Calculated properties

At the DFT (PBE) level, the (111) surface of SrAu in Pm-3m shows a surface energy of 0.53 J/m2.
At the learned potential, on a structure that it relaxed and DFT didn't level, the (201) surface of Tb2Cu2In in P4/mbm shows an adsorption energy of H by a learned potential, which relaxed the structure of -0.76 eV, an adsorption energy of CH3 by a learned potential, which relaxed the structure of 0.08 eV and an adsorption energy of H less that of CH3 by a learned potential, which relaxed the structure of -0.84 eV.